DFT results

Lu₂W₃O₁₂ in C2/c, monoclinic by r2SCAN (remark: doubtful: two programs disagree under PBEsol) -> β angle of the conventional unit cell 109.0 °
MoPdSe₄ in P2₁/c, monoclinic by r2SCAN -> β angle of the conventional unit cell 90.03 °, mean nearest-neighbour (NN) distance of palladium for a coordination number of 6 2.625 Å